When Al replacing Hf in the TiN(111)/m-HfO₂(001)/TiN(111) MIM stack (3.1 Å from the electrode's outer plane at interface 1, in the monoclinic HfO2, at a site bonded to 6 O, 6.3×10¹³ per cm²) is calculated with LAK (remark: one site in one model), the defect-to-electrode electron transfer (Bader charge analysis) is -0.22 and the Bader charge of the Al atom is 2.60 e.